Calculated properties

| Formula | Space group | Method | Volume [Å³/atom] |
|---|---|---|---|
| RbSiTe$_2$ | I4/mcm, #140 | PET-OMat-S (machine-learned potential) | 35.4 |